Within r²SCAN, Sr3Cu2Sc2O5S2 (space group I4/mmm) is found to have a cohesive energy of 5.61 eV per atom. Within r²SCAN, Zn2Te3O8 (space group C2/c) is found to have a cohesive energy of 3.78 eV per atom. Within r2SCAN+rVV10, MgNi3C (space group Pm-3m) is found to have a cohesive energy of 4.95 eV per atom. Within r²SCAN, tetragonal CsO2 (space group I4/mmm) is found to have a cohesive energy of 3.04 eV per atom. Within r²SCAN, CsSbSe2 (space group P2_1/c) is found to have a cohesive energy of 2.92 eV per atom. Within r²SCAN, Hg3AsS4Cl (space group P6_3mc) is found to have a cohesive energy of 2.24 eV per atom. zircon-type YAsO4 was studied in r²SCAN, where its cohesive energy equals 5.65 eV per atom. Os2Si3 (space group Pbcn) (on the r2SCAN structure) was studied in RPA, where its cohesive energy equals 6.55 eV per atom. Within AFQMC, dolomite (CaMg(CO3)2) (on the r2SCAN structure) is found to have a cohesive energy of 5.84 eV per atom. weissbergite (TlSbS2) (space group P-1) was studied in r²SCAN, where its cohesive energy equals 3.04 eV per atom. rock-salt BaO (space group Fm-3m) was studied in r²SCAN, where its cohesive energy equals 5.20 eV per atom. Experimentally, it has a cohesive energy of 235 kcal/mol (rock salt). double perovskite Ca2InNbO6 was studied in r²SCAN, where its cohesive energy equals 5.91 eV per atom. Within r2SCAN+rVV10, Os (space group P6_3/mmc) is found to have a cohesive energy of 8.60 eV per atom. When it is measured, the cohesive energy is 790 kJ/mol (sublimation enthalpy). Within AFQMC, B1 SrO (on the r2SCAN structure) is found to have a cohesive energy of 5.21 eV per atom. Experiment gives it a cohesive energy of 5.2008 eV per atom (cubic, 0 K). MnIrSn (space group F-43m) was studied in r2SCAN+rVV10, where its cohesive energy equals 5.16 eV per atom. Within r²SCAN, epsilon-CoSi is found to have a cohesive energy of 5.18 eV per atom.